Zn-for-Si substitution at the Σ11 (113)[11̄0] symmetric tilt grain boundary in cubic fluorite-type CoSi₂, most open Si substitutional site, solute coverage 1/0.94 nm⁻² / r2SCAN (remark: not checked against measurements) / segregation energy from a substitutional site in bulk CoSi2 (negative if bound): -0.99 eV
a free-standing (010) film of 8 cation layers cut from polar orthorhombic (Pca21) ZrO2, polar axis c, bare / HSE06 on r2SCAN+rVV10 geometries (remark: this method missed its lab check; the k-mesh can miss a band edge) / ionisation energy (from the bulk band edge, mean of both faces): 8.36 eV
amorphous SiO₂ with 4.1 OH/nm², reaction [CH3O3S]* + Mo(CO)6 → [CH3O3S]Mo(CO)5* + CO at a full inhibitor layer of methanesulfonic acid (bound by MeSO3H + OH* → CH3SO3* + H2O; 3.4 per nm²), lateral cell area: 1.45 nm² / r2SCAN+rVV10 (remark: one patch of a glass that a learned potential made; the slab has a lower form) / Bader charge of the reacting O atom at the transition state: -1.40 e / Bader charge of the reacting Mo atom at the transition state: 1.43 e / Bader charge of the reacting C atom at the transition state: 1.17 e
Al(N(CH3)2)I2 adsorbed on Al-terminated θ-CuAl2(001) / rev-vdW-DF2 (remark: this method missed its lab check) / adsorption energy (negative if bound): -2.42 eV / formation energy (against Al(s), CH4(g), NH3(g), HI(g) and H2(g)): -2.74 eV
zinc-blende indium phosphide (F4̄3m, cubic), I substituting for P (IP), atoms exchanged with reservoirs of the pure elements / r2SCAN+rVV10 with HSE06 band edges (remark: not converged with the cell's size; not checked against measurements) / formation energy with Fermi level in mid gap: 0.74 eV / most stable charge with Fermi level in mid gap: 2 e
beta-gallium oxide, As substituting for O (AsO), 3-fold Ga-coordinated O site, mean distance 1.91 Å, total magnetic moment 0 μB for q = +1 and 1 μB for q = 0, metastable configuration for q = +1 / HSE06 (remark: a lower electronic state was found; one charge is never the lowest (negative U); from an extrapolated curve; such values missed their lab check) / relaxation energy (charge 0, from the geometry of charge +1): 2.03 eV
amorphous In-Ga-Zn oxide (In:Ga:Zn = 1:3:6), O atom (bonded to 1 In, 1 Ga and 2 Zn at 2.01 to 2.21 Å), defect-free, quenched sample 4 / LAK on r2SCAN geometries (remark: such values missed their lab check; a learned potential made the glass) / quadrupole coupling C_Q of ¹⁷O: -2.17 MHz
Al (aluminum) (Fm3̄m, cubic), Ga on Al's site at the intrinsic stacking fault on (111) / r2SCAN (remark: this method missed its lab check) / change in the fault energy per 1% of sites (estimated for a dilute random solution): -1.5 mJ/m²
gas-phase reaction Ga(vinyl)3 → GaH(vinyl)2 + C2H2 / ωB97M(2)//PBE0-D3(BJ) (remark: not checked against measurements) / activation enthalpy at 298 K (one step): 223.5 kJ/mol
bare Ir(111), surface Ir atom (bonded to 9 Ir, and to Ga of the adsorbate; level with the adsorbate-free surface's top heavy atom; one of 3 alike) beside reacted GaMe3 (split into CH3Ga (on Ir) and 2 × CH3 (on Ir)), coverage 0.98 per nm² / r2SCAN ΔSCF on r2SCAN+rVV10 geometries (remark: its lab check passed, but had no case like this; other products may be lower) / core-level Ir 4f7/2 binding energy (from the Fermi level, calibrated to one measured line): 60.30 eV / core-level Ir 4f7/2 binding-energy shift (relative to the substrate's own line): -0.51 eV / initial-state part of the Ir 4f7/2 shift (relative to the substrate's own line): -0.57 eV / final-state (screening) part of the Ir 4f7/2 shift (relative to the substrate's own line): 0.06 eV
amorphous SiO2 between TiN(001) electrodes with 1.7 more O per nm², O atom (bonded to 1 Si at 1.63 Å and 1 Ti at 1.89 Å with an angle of 103°; 3.0 Å from the defect's centre; 2.1 Å into the amorphous SiO2 from the electrode's outer plane) at C on O's site (2.7 Å into the amorphous SiO2 from the electrode's outer plane) in a stack / LAK ΔSCF on r2SCAN geometries (remark: atoms' shifts narrowly missed their lab check; one small model of the interface; atoms move off their sites; the shift's zero is unsure by a few tenths of an eV) / core-level O 1s binding-energy shift (relative to the mean line 3 to 5.5 Å from the metal in the amorphous SiO2 without the defect): -2.42 eV
fluorine interstitial defect in amorphous In-Ga-Zn oxide of metal composition In:Ga:Zn = 3:2:1, fluoride site at q = -1, bond lengths F–Ga 2.04 Å and F–In 2.21 Å, E_F at the CBM, referenced to ½F₂ / HSE06 (remark: a learned potential made the glass; not checked against measurements; one site in one model) / formation energy (charge -1): -2.98 eV
multilayer MoSe₂ (N = 4 layers) in AbA/BcB/CaC/AbA registry, atomic planes listed from the bottom, A/B/C for anions and a/b/c for cations / rev-vdW-DF2 with spin-orbit coupling (remark: not checked against measurements) / calculated band gap: 0.90 eV
gas-phase dissociative electron attachment e⁻ + IrCp(C2Me2)(CO) → IrCp(C2Me2)⁻ + CO, C2Me2: 2-butyne / r2SCAN-D4//ωB97X-D3(BJ) (remark: not checked against measurements) / thermochemical threshold energy at 0 K: 1.41 eV
gas-phase dissociative electron attachment e⁻ + MoCp2(NH2) → MoCp2⁻ + NH2 / ωB97M-V//ωB97X-D3(BJ) (remark: not checked against measurements) / thermochemical threshold energy at 0 K: 1.88 eV
wurtzite CaO, P63/mmc structure at its equilibrium lattice parameters / r2SCAN+rVV10 (remark: not checked against measurements; the wurtzite cell's phonons weren't tested) / shortest lattice constant: 3.965 Å / middle lattice constant: 3.966 Å / longest lattice constant: 4.756 Å / volume per formula unit: 32.38 Å³ / largest displacement from an ideal site: 0.55 Å
gas-phase reaction [PbMe2]2 → 2 PbMe2 / PBE0-D3(BJ) (remark: not checked against measurements) / dissociation enthalpy at 298 K: 61.3 kJ/mol / reaction entropy at 298 K and 1 bar: 162 J/(mol K)
Ge(100)-(2×1), with one OH and one H on each dimer, and every OH on the same side of the row, band of the rock of CH3 bonded to C (the 2nd highest in wavenumber of 3 such; 3 modes per cell) at the reacting site after the step O-H* + Hf(NEtMe)4 → O-Hf(NEtMe)3* + HNEtMe, 1.3 nm² cell / rev-vdW-DF2 (remark: the product may have lower forms) / harmonic wavenumber (intensity-weighted mean): 867 cm-1
4H-SiC (P63mc) with N on 2.08% of the C sites (1.0×10²¹ cm⁻³), periodic array of neutral dopants, site beside 4 Si (quasi-cubic), at the undoped r2SCAN lattice, site symmetry 3m, no spin-orbit coupling / r2SCAN (remark: not checked against measurements; another form is close in energy, and other methods may prefer it) / shift of the valence band edge on doping (aligned at the host's cores): -0.044 eV / spectral weight kept by the valence band edge: 98 % / share of the valence band edge on N: 0.7 % / shift of the conduction band edge on doping (aligned at the host's cores): -0.086 eV / spectral weight kept by the conduction band edge: 99 % / share of the conduction band edge on N: 2.0 %
non-crystalline In-Zn oxide of metal composition In:Zn = 2:1, In atom (neighbours O at 2.02, 2.08, 2.16 and 2.18 Å; H at 1.85 Å; nearest metal In at 3.17 Å; 1.85 Å from the defect) at an O vacancy holding one H (charge -1; as H on metal; the missing O was bonded to 3 In; nearest metals In at 1.5 Å, In at 2.1 Å, In at 2.4 Å, Zn at 2.4 Å and In at 3.6 Å) / r2SCAN (remark: not checked against measurements; a learned potential made the glass; it may ionize in a larger cell; metals trap two of the electrons, and in HSE06 such forms are almost never as stable as charge +1; includes a lasting rearrangement of the glass; without the cell's charged background, about 0.2 eV higher per unit of positive charge; with the core hole its sign may differ) / initial-state In 1s binding-energy shift (relative to its element's mean in the defect-free film): 0.01 eV / initial-state In 1s binding-energy shift (relative to the same atom without the defect): 0.15 eV
H transfer from adsorbed Hacac to the Mo(111) surface to form adsorbed acetylacetonate, Hacac: acetylacetone (enol), acac: acetylacetonate / rev-vdW-DF2 / O-H distance in the transition state (breaking bond): 1.32 Å / magnitude of the transition state's imaginary frequency (rigid slab): 1351 cm-1 / net Bader charge on the adsorbate in the transition state: -1.50 e / zero-point correction to the forward barrier: -0.19 eV
monoclinic hafnium oxide (P2₁/c, monoclinic), C substituting for O next to F substituting for O (CO–FO), charge 0, spin 1/2, on the O site with 4 Hf at a mean 2.20 Å and the O site with 3 Hf at a mean 2.08 Å, about C1 symmetry, nucleus: O with 3 Hf at 2.04 to 2.16 Å, 2.99 Å from the atom with the most spin / PBEsol on HSE06 geometries (remark: this charge is never the stable one) / isotropic ¹⁷O hyperfine coupling a: -3.81 MHz / axial ¹⁷O hyperfine coupling b (A∥ = a + 2b): -3.82 MHz / quadrupole coupling eQVzz/h of ¹⁷O: -0.57 MHz / net spin on the atom (in its Voronoi cell): 0.027 electrons
short-circuited CoSi₂(001)/ZrO₂(001)/CoSi₂(001) capacitor with a ferroelectric Pca2_1 film and Si-terminated electrodes, monodomain ferroelectric 8 cation layers thick, CoSi₂ (CaF2 structure) constrained to its in-plane lattice, abrupt interfaces, polarization with respect to Fm-3m fluorite / r2SCAN+rVV10 (remark: not checked against measurements) / out-of-plane polarization in the film's middle as a share of the bulk's: 102 %
gas-phase dissociative electron attachment e⁻ + InH2(NEtMe) → InH(NEtMe) + H⁻ / CCSD(T)//ωB97X-D3(BJ) (remark: not checked against measurements) / thermochemical threshold energy at 0 K: 2.33 eV